Relaxed structures from a DFT study of these cases:
- an N vacancy with added F near the interface of Al2O3 on Al0.25Ga0.75N(0001)
- an N vacancy near the interface of Al2O3 on Al0.25Ga0.75N(0001)

They can include metastable forms and reference structures, such as a clean host or a free molecule. Learned potentials proposed many of the starting structures, and made any amorphous part.

A periodic cell (Al71FGa56H4N74O79, charge +2), relaxed in HSE06:
285
Lattice="11.4785 0 0 -0.4415 11.47 0 -0.3357 -0.4538 23.5157" pbc="T T T"
N 3.487 0.886 0.03
N 5.577 3.178 0.048
N 2.527 3.997 0.13
N 10.941 4.798 0.105
N 7.837 5.495 0.074
N 0.798 10.088 0.062
N 0.356 1.684 0.218
N 8.717 2.399 0.152
N 4.71 6.291 0.201
N 6.918 8.593 0.189
N 3.945 9.326 0.25
N 6.535 0.16 0.317
N 1.731 7.085 0.277
N 10.035 7.845 0.33
N 9.111 10.921 0.327
Al 5.181 1.458 0.707
Ga 2.184 2.179 0.712
Ga 10.464 3.015 0.727
Ga 7.346 3.72 0.674
Ga 4.327 4.468 0.745
Ga 2.562 10.612 0.737
Ga 1.209 5.262 0.775
Ga 9.564 6.002 0.795
Ga 6.535 6.765 0.77
Al 3.484 7.572 0.835
Ga 0.349 8.351 0.842
Ga 10.95 11.329 0.786
Al 8.281 0.718 0.872
Ga 8.661 9.093 0.89
Al 5.662 9.834 0.851
N 5.182 1.391 2.664
N 10.497 2.979 2.694
N 7.392 3.727 2.689
N 4.322 4.496 2.718
N 1.224 5.314 2.744
N 6.519 6.8 2.735
N 3.394 7.556 2.732
N 5.655 9.889 2.746
N 2.546 10.652 2.71
N 10.939 11.359 2.742
N 8.242 0.682 2.76
N 2.148 2.17 2.75
N 9.605 6.014 2.761
N 0.386 8.31 2.792
N 8.719 9.089 2.815
Al 6.507 0.176 3.323
Al 3.471 0.898 3.266
Ga 0.31 1.686 3.28
Ga 8.721 2.478 3.339
Ga 5.638 3.194 3.298
Ga 2.553 4.027 3.272
Ga 7.826 5.504 3.343
Ga 4.755 6.289 3.336
Ga 3.869 9.356 3.329
Ga 10.937 4.753 3.363
Al 1.674 7.053 3.359
Ga 10.061 7.805 3.368
Ga 6.949 8.576 3.392
Ga 0.804 10.111 3.38
Ga 9.154 10.882 3.378
N 6.523 0.175 5.237
N 3.428 0.873 5.226
N 0.295 1.718 5.298
N 8.782 2.476 5.312
N 5.639 3.21 5.274
N 2.545 4 5.28
N 10.923 4.705 5.336
N 7.808 5.542 5.307
N 4.792 6.309 5.306
N 1.66 7.034 5.269
N 10.033 7.837 5.329
N 3.839 9.381 5.294
N 0.825 10.13 5.341
N 9.177 10.84 5.345
N 6.987 8.561 5.352
Ga 2.103 2.189 5.451
Ga 11.388 -0.093 5.95
Ga 8.29 0.68 5.908
Ga 5.195 1.429 5.874
Al 10.493 2.969 5.936
Ga 7.414 3.737 5.903
Ga 4.332 4.508 5.871
Ga 1.202 5.265 5.933
Ga 9.596 6.029 5.91
Al 6.531 6.806 5.896
Ga 3.426 7.573 5.896
Ga 0.339 8.326 5.923
Al 8.733 9.083 5.917
Ga 5.635 9.861 5.898
Al 2.55 10.611 5.9
N 5.163 1.447 7.839
N 4.254 4.476 7.821
N 6.53 6.805 7.79
N 8.755 9.1 7.819
N 2.566 10.59 7.817
N -0.036 -0.03 7.919
N 8.297 0.709 7.876
N 10.491 2.913 7.859
N 7.422 3.703 7.864
N 1.234 5.232 7.918
N 9.612 6.014 7.857
N 3.426 7.601 7.856
N 0.342 8.327 7.879
N 5.582 9.876 7.855
F 1.905 2.375 8.098
Ga 4.769 6.303 8.413
Ga 6.965 8.614 8.436
Ga 6.545 0.173 8.502
Al 8.722 2.46 8.461
Ga 5.628 3.242 8.453
Al 2.589 4.135 8.542
Ga 10.886 4.736 8.523
Ga 7.837 5.527 8.469
Ga 1.666 7.075 8.51
Ga 10.052 7.793 8.507
Al 3.874 9.326 8.463
Ga 9.188 10.87 8.5
Ga 3.642 0.683 8.634
Al 0.15 1.662 8.637
Ga 0.797 10.087 8.557
N 8.775 2.472 10.341
N 4.765 6.275 10.328
N 5.598 3.272 10.377
N 2.645 3.984 10.395
N 7.806 5.54 10.414
N 10.059 7.761 10.45
N 6.935 8.704 10.366
N 3.848 9.416 10.354
N 9.217 10.885 10.442
N 6.453 0.21 10.456
N 3.366 0.891 10.492
N 0.294 1.689 10.515
N 10.869 4.703 10.483
N 1.69 7.032 10.474
N 0.846 10.044 10.508
Ga 7.404 3.725 10.929
Ga 1.215 5.218 10.919
Al 4.393 4.568 11.01
Ga 6.503 6.872 10.968
Ga 3.494 7.593 10.98
Ga 8.742 9.105 11.012
Al 5.592 9.907 10.997
Ga 8.283 0.689 11.065
Ga 5.148 1.528 11.074
Ga 2.074 2.241 11.103
Al 10.438 2.951 11.079
Al 2.543 10.572 11.144
Ga -0.071 -0.204 11.22
Ga 9.527 6.021 11.19
Ga 0.329 8.249 11.165
H 8.309 0.69 12.601
O 7.323 3.353 12.746
O 1.172 4.998 12.729
O 6.61 7.366 12.72
O 5.32 9.921 12.728
O 4.742 4.766 12.759
O 3.888 7.485 12.769
O 9.081 8.954 12.823
O 4.721 2.031 12.85
O 10.391 2.985 12.883
O 2.587 10.78 12.913
O 1.871 2.438 12.989
O 9.002 6.108 13.011
O 0.243 7.864 13.048
O -0.238 10.72 12.999
Al 8.166 7.648 13.572
Al 5.687 3.383 13.651
Al 0.484 3.596 13.699
Al 5.335 8.306 13.707
Al 8.732 2.849 13.777
Al 4.005 6.051 13.806
Al 0.847 6.374 13.811
Al 4.158 10.744 13.856
Al 3.309 2.166 14.009
Al 10.578 9.177 13.978
Al 1.136 11.144 14.214
O 8.695 1.266 14.617
O -0.359 5.318 14.58
O 2.427 6.173 14.652
O 5.55 0.413 14.818
Al 9.338 5.701 14.81
O 6.98 8.568 14.755
O 4.162 3.524 14.852
O 5.121 6.79 14.909
O 4.255 9.311 14.874
O 3.108 0.67 14.986
O 9.62 7.598 14.983
O 0.446 0.793 15.08
O 6.718 2.91 15.079
O 9.03 3.954 15.063
O 0.741 9.629 15.124
O 9.482 10.193 15.122
Al 10.171 0.446 15.274
Al 7.057 1.077 15.446
O 0.866 3.347 15.412
O 7.531 5.856 15.527
Al 8.013 9.547 15.853
Al 6.524 7.242 16.016
Al 7.506 4.144 16.194
Al -0.109 4.743 16.339
Al 4.53 0.754 16.367
Al 2.37 6.356 16.425
O 7.277 11.014 16.416
Al 0.554 1.932 16.571
Al 4.352 3.859 16.6
Al 4.04 9.033 16.567
O 2.527 8.104 16.734
O 10.311 1.3 16.783
O 9.758 5.687 16.809
O 0.738 6.173 16.822
Al 0.991 9.095 16.779
Al 9.656 7.467 16.919
O 6.161 1.341 17.039
O 7.997 8.167 16.976
O 3.816 2.26 17.131
O 5.932 4.419 17.229
O 5.317 7.945 17.226
O 3.263 5.11 17.295
O 10.805 8.779 17.307
O 3.959 10.664 17.304
O -0.195 3.422 17.563
O 8.494 3.712 17.675
Al 7.166 0.291 17.942
O 1.517 1.334 18.011
Al 9.61 2.392 17.963
O 1.563 9.802 18.363
Al 9.08 5.247 18.568
O 8.49 1.11 18.656
Al 3.25 2.229 18.807
O 9.726 7.095 18.857
Al 5.065 7.584 18.949
Al 10.284 9.227 18.975
Al 1.523 -0.086 19.105
Al 5.885 4.548 19.052
O 5.902 10.708 19.094
O 2.104 3.591 19.23
Al 2.921 5.221 19.25
O 8.685 10.02 19.226
Al 4.086 10.57 19.22
O -0.632 10.933 19.186
Al 0.279 3.359 19.346
O 4.643 5.921 19.31
O 1.673 6.562 19.346
O 3.74 8.733 19.27
O 3.395 0.524 19.479
O 10.553 2.066 19.486
O 4.778 3.195 19.526
O 10.638 4.835 19.522
Al 1.94 8.365 19.524
Al 9.845 0.397 19.571
O 7.521 5.121 19.578
Al -0.189 6.576 19.701
Al 7.107 9.605 19.729
O 6.49 8.015 19.812
O 0.11 8.431 19.957
O 1.58 -0.349 21.025
O 6.699 1.991 21.227
O 0.54 3.518 21.23
O 3.033 5.042 21.181
O 3.978 10.53 21.198
O 9.285 0.529 21.297
O 2.04 8.58 21.345
O 3.403 2.2 21.44
Al 5.215 2.853 21.396
O 5.783 4.672 21.425
Al 3.179 0.374 21.538
O 8.918 3.763 21.479
Al 7.579 5.043 21.506
O 10.809 6.292 21.464
O 7.226 9.673 21.501
O 8.009 6.838 21.613
O 4.818 7.556 21.601
O 10.017 9.195 21.631
Al 0.467 9.513 21.619
Al 2.234 3.552 21.744
Al 10.578 4.466 21.687
Al 8.317 2.035 21.764
Al 4.463 5.811 21.842
Al 6.618 7.99 21.751
Al 3.664 8.917 21.891
Al 9.618 7.459 22.014
Al 8.738 10.392 22.018
H 0.024 1.211 22.713
H 6.234 -0.319 22.808
H 1.367 6.663 22.774

A periodic cell (Al71FGa56H4N74O79, charge +1, net moment 1 μB), relaxed in HSE06:
285
Lattice="11.4785 0 0 -0.4415 11.47 0 -0.3357 -0.4538 23.5157" pbc="T T T"
N 3.497 0.878 0.014
N 5.583 3.175 0.038
N 2.534 3.993 0.119
N 10.953 4.789 0.116
N 7.846 5.489 0.071
N 0.802 10.082 0.058
N 0.362 1.677 0.205
N 8.729 2.394 0.154
N 4.716 6.283 0.203
N 6.927 8.585 0.185
N 3.954 9.318 0.244
N 6.546 0.153 0.308
N 1.738 7.074 0.281
N 10.043 7.838 0.328
N 9.121 10.915 0.325
Al 5.189 1.451 0.703
Ga 2.19 2.172 0.71
Ga 10.48 3.002 0.745
Ga 7.354 3.713 0.679
Ga 2.57 10.607 0.734
Ga 4.327 4.458 0.755
Ga 1.224 5.248 0.796
Ga 9.574 5.994 0.803
Ga 6.543 6.758 0.774
Al 3.491 7.565 0.838
Ga 0.358 8.344 0.846
Al 5.67 9.828 0.849
Ga 10.961 11.331 0.798
Al 8.291 0.712 0.874
Ga 8.67 9.088 0.893
N 5.195 1.385 2.648
N 2.164 2.156 2.704
N 10.52 2.964 2.708
N 7.403 3.719 2.687
N 4.32 4.481 2.723
N 6.525 6.791 2.735
N 3.402 7.545 2.729
N 5.666 9.881 2.739
N 2.555 10.642 2.696
N 10.955 11.364 2.748
N 8.254 0.675 2.756
N 1.241 5.293 2.759
N 9.615 6.006 2.764
N 0.396 8.299 2.792
N 8.73 9.085 2.815
Al 6.517 0.17 3.319
Al 3.474 0.897 3.264
Ga 0.364 1.689 3.33
Ga 8.737 2.469 3.344
Ga 5.645 3.185 3.3
Ga 2.555 3.975 3.317
Ga 7.835 5.496 3.349
Ga 4.758 6.274 3.342
Ga 3.877 9.349 3.327
Ga 10.95 4.742 3.376
Al 1.685 7.038 3.366
Ga 10.071 7.799 3.374
Ga 6.958 8.57 3.394
Ga 0.814 10.107 3.381
Ga 9.171 10.882 3.385
N 6.546 0.161 5.225
N 3.476 0.828 5.175
N 0.338 1.722 5.325
N 8.791 2.47 5.311
N 5.647 3.206 5.27
N 2.546 3.958 5.302
N 10.929 4.701 5.346
N 7.814 5.537 5.309
N 4.797 6.296 5.309
N 1.667 7.026 5.271
N 10.04 7.832 5.33
N 6.997 8.552 5.35
N 3.854 9.36 5.283
N 0.832 10.125 5.336
N 9.191 10.836 5.348
Ga 2.179 2.12 5.75
Ga 8.3 0.673 5.914
Ga 5.213 1.414 5.864
Al 10.505 2.958 5.946
Ga 7.418 3.73 5.904
Ga 4.324 4.493 5.88
Ga 1.217 5.251 5.941
Ga 9.603 6.025 5.916
Al 6.534 6.798 5.898
Ga 3.434 7.564 5.903
Ga 0.348 8.324 5.925
Al 8.741 9.081 5.919
Ga 5.642 9.855 5.895
Al 2.567 10.595 5.889
Ga -0.075 -0.083 5.96
N 5.208 1.438 7.822
N 4.24 4.488 7.832
N 6.528 6.807 7.791
N 8.752 9.101 7.82
N 5.589 9.871 7.849
N 2.574 10.556 7.797
N -0.05 -0.017 7.931
N 8.295 0.706 7.88
N 10.436 2.928 7.865
N 7.405 3.713 7.863
N 1.221 5.285 7.927
N 9.604 6.024 7.862
N 3.431 7.609 7.862
N 0.333 8.346 7.879
F 1.625 2.618 8.294
Ga 3.504 0.819 8.449
Ga 5.61 3.237 8.44
Ga 4.766 6.308 8.416
Ga 6.962 8.616 8.433
Ga 6.529 0.172 8.498
Al 8.693 2.465 8.46
Ga 10.879 4.742 8.52
Ga 7.831 5.529 8.468
Ga 1.662 7.105 8.509
Ga 10.051 7.801 8.507
Al 3.874 9.349 8.461
Ga 0.805 10.109 8.543
Ga 9.182 10.872 8.501
Al 2.567 4.179 8.568
Al 0.092 1.681 8.666
N 8.757 2.478 10.345
N 4.761 6.287 10.335
N 3.34 0.916 10.412
N 5.586 3.282 10.37
N 2.644 4.019 10.426
N 7.8 5.545 10.417
N 6.93 8.707 10.367
N 3.847 9.424 10.354
N 9.204 10.888 10.446
N 6.445 0.213 10.455
N 0.256 1.687 10.55
N 10.861 4.708 10.487
N 1.684 7.05 10.481
N 10.055 7.768 10.454
N 0.837 10.059 10.502
Ga 7.387 3.727 10.924
Ga 1.206 5.235 10.925
Ga 5.108 1.525 11.016
Al 4.387 4.579 11.014
Ga 6.498 6.878 10.965
Ga 3.489 7.61 10.977
Ga 8.736 9.11 11.009
Al 5.586 9.915 10.99
Ga 8.266 0.693 11.063
Ga 2.063 2.247 11.074
Al 10.418 2.957 11.089
Al 2.543 10.613 11.094
Ga -0.082 -0.194 11.218
Ga 9.521 6.026 11.185
Ga 0.328 8.269 11.16
H 8.304 0.7 12.6
O 7.318 3.364 12.747
O 1.15 5.003 12.737
O 6.602 7.367 12.723
O 5.323 9.922 12.726
O 4.713 2.026 12.825
O 4.74 4.771 12.768
O 3.881 7.492 12.771
O 9.072 8.959 12.825
O 10.379 2.997 12.894
O 2.588 10.809 12.88
O 1.864 2.438 12.983
O 8.996 6.115 13.014
O -0.246 10.717 13.001
O 0.234 7.872 13.053
Al 5.68 3.374 13.637
Al 8.158 7.652 13.568
Al 0.488 3.585 13.689
Al 5.327 8.313 13.701
Al 8.722 2.856 13.779
Al 3.999 6.06 13.804
Al 0.835 6.38 13.811
Al 4.153 10.754 13.835
Al 3.31 2.155 13.984
Al 10.573 9.183 13.968
Al 1.135 11.148 14.198
O 8.694 1.272 14.621
O -0.368 5.341 14.597
O 2.418 6.174 14.652
O 5.547 0.416 14.811
O 4.159 3.503 14.849
Al 9.331 5.708 14.809
O 6.974 8.571 14.756
O 5.111 6.799 14.913
O 4.242 9.322 14.864
O 3.107 0.666 14.977
O 9.606 7.604 14.989
O 0.446 0.798 15.07
O 6.715 2.909 15.074
O 9.023 3.961 15.067
O 0.747 9.639 15.124
O 9.482 10.197 15.123
Al 10.172 0.449 15.266
Al 7.053 1.078 15.44
O 0.854 3.351 15.409
O 7.523 5.858 15.535
Al 8.014 9.547 15.849
Al 6.518 7.247 16.013
Al 7.502 4.143 16.192
Al -0.116 4.744 16.338
Al 4.525 0.752 16.358
Al 2.365 6.351 16.425
O 7.273 11.013 16.41
Al 0.552 1.932 16.566
Al 4.35 3.849 16.593
Al 4.035 9.032 16.555
O 2.523 8.101 16.73
O 10.312 1.294 16.78
O 9.751 5.693 16.818
O 0.741 6.157 16.847
Al 0.992 9.102 16.777
Al 9.65 7.472 16.919
O 6.159 1.338 17.034
O 7.992 8.173 16.979
O 3.814 2.254 17.134
O 5.93 4.408 17.228
O 5.314 7.95 17.223
O 3.267 5.105 17.287
O 10.807 8.778 17.306
O 3.958 10.661 17.299
O -0.2 3.416 17.559
O 8.494 3.708 17.673
Al 7.166 0.289 17.935
O 1.511 1.328 18.006
Al 9.611 2.388 17.959
O 1.567 9.801 18.362
Al 9.082 5.245 18.565
O 8.491 1.105 18.651
Al 3.262 2.229 18.815
O 9.728 7.108 18.863
Al 5.067 7.582 18.945
Al 10.283 9.214 18.98
Al 1.523 -0.089 19.103
Al 5.888 4.543 19.052
O 5.903 10.705 19.089
O 2.107 3.589 19.222
Al 2.926 5.218 19.246
O 8.685 10.018 19.22
Al 4.085 10.566 19.214
O -0.632 10.925 19.187
Al 0.278 3.36 19.341
O 4.648 5.918 19.299
O 1.682 6.559 19.349
O 3.742 8.729 19.265
O 3.397 0.521 19.473
O 10.554 2.063 19.484
O 4.785 3.19 19.527
O 10.643 4.84 19.506
Al 1.944 8.363 19.524
Al 9.846 0.392 19.567
O 7.526 5.118 19.576
Al -0.184 6.571 19.697
Al 7.108 9.604 19.726
O 6.493 8.013 19.808
O 0.118 8.426 19.956
O 1.585 -0.354 21.02
O 6.712 1.997 21.225
O 0.545 3.522 21.223
O 3.042 5.037 21.175
O 3.983 10.524 21.189
O 9.288 0.523 21.293
O 2.047 8.578 21.343
O 3.406 2.197 21.429
Al 5.224 2.85 21.41
O 5.79 4.672 21.421
Al 3.183 0.368 21.539
O 8.93 3.762 21.479
Al 7.586 5.038 21.509
O 10.815 6.284 21.461
O 7.232 9.668 21.498
O 8.015 6.834 21.607
O 4.824 7.549 21.596
O 10.02 9.188 21.622
Al 0.473 9.509 21.621
Al 2.24 3.55 21.744
Al 10.588 4.461 21.707
Al 8.329 2.033 21.77
Al 4.468 5.806 21.848
Al 6.624 7.984 21.75
Al 3.671 8.912 21.89
Al 9.624 7.452 22.015
Al 8.745 10.387 22.019
H 0.018 1.202 22.701
H 6.247 -0.328 22.8
H 1.371 6.644 22.778

A periodic cell (Al71FGa56H4N74O79), relaxed in HSE06:
285
Lattice="11.4785 0 0 -0.4415 11.47 0 -0.3357 -0.4538 23.5157" pbc="T T T"
N 3.504 0.874 0.006
N 5.588 3.173 0.032
N 2.539 3.988 0.116
N 10.963 4.782 0.126
N 7.854 5.485 0.069
N 0.806 10.078 0.056
N 0.369 1.672 0.202
N 8.74 2.391 0.156
N 4.722 6.277 0.204
N 6.934 8.58 0.182
N 3.961 9.313 0.24
N 6.554 0.15 0.302
N 1.744 7.066 0.284
N 10.05 7.832 0.326
N 9.13 10.911 0.324
Al 5.195 1.447 0.704
Ga 2.195 2.167 0.719
Ga 7.361 3.709 0.685
Ga 2.576 10.604 0.736
Ga 10.493 2.992 0.764
Ga 4.327 4.451 0.766
Ga 1.235 5.238 0.817
Ga 9.582 5.989 0.811
Ga 6.548 6.753 0.778
Al 3.497 7.56 0.842
Ga 0.365 8.34 0.85
Al 5.677 9.824 0.848
Ga 10.969 11.333 0.811
Al 8.299 0.708 0.876
Ga 8.678 9.084 0.897
N 5.205 1.381 2.638
N 2.176 2.147 2.691
N 10.538 2.952 2.721
N 7.413 3.714 2.684
N 4.32 4.471 2.727
N 6.531 6.784 2.734
N 3.409 7.539 2.727
N 5.674 9.875 2.733
N 2.561 10.635 2.687
N 8.263 0.67 2.752
N 1.255 5.279 2.772
N 9.624 5.999 2.767
N 0.403 8.291 2.792
N 8.738 9.081 2.815
N 10.966 11.368 2.756
Al 6.524 0.166 3.318
Al 3.479 0.896 3.28
Ga 5.651 3.179 3.305
Ga 4.76 6.264 3.349
Ga 3.882 9.345 3.327
Ga 0.402 1.689 3.385
Ga 8.75 2.462 3.35
Ga 2.561 3.941 3.366
Ga 10.961 4.732 3.389
Ga 7.842 5.491 3.354
Al 1.693 7.028 3.373
Ga 10.079 7.794 3.38
Ga 6.965 8.566 3.396
Ga 0.822 10.104 3.385
Ga 9.183 10.881 3.393
N 6.565 0.152 5.216
N 3.502 0.806 5.151
N 8.799 2.465 5.31
N 5.656 3.205 5.265
N 2.552 3.921 5.329
N 7.822 5.534 5.309
N 4.803 6.289 5.31
N 1.674 7.019 5.273
N 10.046 7.828 5.332
N 7.004 8.547 5.348
N 3.865 9.345 5.275
N 0.836 10.118 5.332
N 0.378 1.723 5.359
N 10.936 4.696 5.354
N 9.202 10.832 5.351
Ga 8.308 0.669 5.919
Ga 5.221 1.403 5.854
Ga 7.422 3.725 5.905
Ga 4.319 4.483 5.885
Ga 1.237 5.232 5.946
Ga 9.612 6.019 5.921
Al 6.537 6.794 5.9
Ga 3.44 7.56 5.908
Ga 0.356 8.322 5.928
Al 8.747 9.079 5.921
Ga 5.647 9.853 5.892
Al 2.581 10.59 5.879
Ga -0.061 -0.072 5.967
Ga 2.251 2.062 6.025
Al 10.522 2.943 5.953
N 5.218 1.439 7.806
N 4.241 4.506 7.839
N 6.529 6.81 7.792
N 8.748 9.098 7.821
N 5.59 9.87 7.842
N 2.574 10.56 7.78
N -0.066 -0.017 7.941
N 8.286 0.702 7.883
N 10.398 2.929 7.865
N 7.396 3.721 7.861
N 1.223 5.312 7.928
N 9.604 6.026 7.866
N 3.435 7.622 7.866
N 0.33 8.356 7.88
Ga 3.358 0.972 8.245
Ga 5.598 3.231 8.425
Ga 4.764 6.317 8.417
Ga 6.957 8.619 8.429
Ga 6.5 0.181 8.486
Al 8.672 2.465 8.457
F 1.423 2.792 8.528
Ga 10.883 4.737 8.512
Ga 7.83 5.53 8.466
Ga 1.664 7.119 8.505
Ga 10.053 7.804 8.505
Al 3.864 9.381 8.451
Ga 0.818 10.126 8.529
Ga 9.171 10.87 8.501
Al 2.565 4.187 8.576
Al 0.047 1.678 8.688
N 3.303 0.947 10.342
N 8.742 2.48 10.345
N 4.759 6.301 10.339
N 3.839 9.438 10.349
N 6.428 0.22 10.447
N 5.578 3.292 10.362
N 2.654 4.046 10.448
N 7.795 5.549 10.418
N 6.923 8.712 10.366
N 9.186 10.888 10.449
N 10.858 4.706 10.487
N 1.679 7.06 10.484
N 10.051 7.772 10.456
N 0.827 10.068 10.496
N 0.219 1.672 10.583
Ga 7.374 3.729 10.916
Ga 1.204 5.242 10.921
Ga 5.063 1.528 10.957
Ga 2.048 2.253 11.048
Al 4.387 4.59 11.014
Ga 6.494 6.885 10.959
Ga 3.483 7.627 10.969
Ga 8.727 9.112 11.003
Al 5.575 9.925 10.978
Al 2.535 10.655 11.047
Ga 8.244 0.696 11.056
Al 10.401 2.958 11.092
Ga -0.096 -0.193 11.216
Ga 9.52 6.026 11.177
Ga 0.327 8.282 11.151
H 8.287 0.708 12.596
O 7.315 3.374 12.745
O 1.129 5.003 12.738
O 6.595 7.368 12.723
O 5.323 9.924 12.719
O 4.708 2.024 12.804
O 4.741 4.777 12.774
O 3.873 7.5 12.769
O 9.063 8.964 12.824
O 10.368 3.005 12.901
O 2.586 10.837 12.853
O 1.857 2.438 12.979
O 8.992 6.121 13.014
O -0.254 10.713 13.003
O 0.227 7.879 13.054
Al 5.675 3.368 13.622
Al 8.15 7.656 13.56
Al 0.493 3.568 13.676
Al 5.319 8.32 13.69
Al 8.715 2.864 13.776
Al 3.994 6.067 13.797
Al 0.825 6.383 13.804
Al 4.147 10.763 13.813
Al 3.312 2.148 13.96
Al 10.568 9.187 13.957
Al 1.134 11.152 14.183
O 8.692 1.278 14.621
O -0.377 5.369 14.613
O 2.41 6.176 14.649
O 5.544 0.418 14.802
O 4.157 3.488 14.844
Al 9.323 5.716 14.805
O 6.967 8.575 14.755
O 5.1 6.808 14.913
O 4.231 9.332 14.852
O 3.106 0.666 14.97
O 9.591 7.612 14.993
O 0.445 0.805 15.06
O 6.712 2.909 15.068
O 9.018 3.969 15.067
O 0.754 9.649 15.125
O 9.482 10.2 15.121
Al 10.172 0.452 15.256
Al 7.049 1.079 15.432
O 0.838 3.357 15.402
O 7.515 5.861 15.54
Al 8.014 9.547 15.842
Al 6.51 7.253 16.006
Al 7.498 4.143 16.188
Al 4.519 0.75 16.347
Al -0.124 4.745 16.336
Al 2.36 6.345 16.422
O 7.27 11.012 16.403
Al 4.029 9.032 16.541
Al 0.55 1.932 16.559
Al 4.349 3.842 16.585
O 2.519 8.098 16.726
O 10.312 1.288 16.776
O 9.743 5.699 16.827
Al 0.992 9.108 16.774
O 0.745 6.142 16.872
Al 9.643 7.478 16.919
O 6.155 1.335 17.028
O 7.986 8.18 16.982
O 3.813 2.251 17.136
O 5.928 4.4 17.227
O 5.31 7.955 17.219
O 3.272 5.103 17.28
O 10.809 8.777 17.304
O 3.956 10.659 17.292
O -0.205 3.412 17.555
O 8.492 3.704 17.67
Al 7.165 0.286 17.927
O 1.505 1.323 17.999
Al 9.612 2.385 17.954
O 1.57 9.801 18.361
O 8.49 1.101 18.645
Al 9.082 5.244 18.562
Al 3.271 2.23 18.82
O 9.728 7.121 18.87
Al 5.068 7.582 18.94
Al 10.281 9.203 18.983
Al 1.522 -0.09 19.1
Al 5.891 4.54 19.051
O 5.903 10.704 19.083
O 2.108 3.587 19.214
Al 2.93 5.215 19.243
O 8.684 10.017 19.215
Al 4.084 10.564 19.208
O -0.632 10.918 19.188
Al 0.277 3.362 19.337
O 4.651 5.916 19.29
O 3.742 8.727 19.262
O 1.689 6.558 19.355
O 3.397 0.519 19.467
O 10.553 2.061 19.481
O 4.791 3.188 19.529
O 10.646 4.844 19.491
Al 1.947 8.362 19.524
Al 9.846 0.388 19.563
O 7.529 5.115 19.574
Al -0.18 6.569 19.693
Al 7.108 9.603 19.724
O 6.493 8.012 19.803
O 0.125 8.422 19.955
O 1.587 -0.356 21.016
O 6.723 2.003 21.223
O 0.549 3.525 21.217
O 3.05 5.032 21.171
O 3.985 10.521 21.181
O 9.29 0.518 21.29
O 2.052 8.579 21.342
O 3.408 2.194 21.421
Al 5.231 2.849 21.421
O 5.795 4.673 21.418
Al 3.186 0.365 21.542
O 8.941 3.762 21.479
Al 7.593 5.035 21.514
O 10.818 6.277 21.459
O 7.236 9.666 21.494
O 8.02 6.832 21.602
O 4.827 7.544 21.592
O 10.021 9.183 21.616
Al 0.477 9.507 21.625
Al 2.244 3.548 21.747
Al 10.597 4.457 21.726
Al 8.339 2.033 21.776
Al 6.628 7.981 21.751
Al 4.472 5.802 21.854
Al 3.676 8.91 21.891
Al 9.629 7.447 22.015
Al 8.75 10.383 22.021
H 0.02 1.198 22.698
H 6.256 -0.332 22.795
H 1.373 6.629 22.781
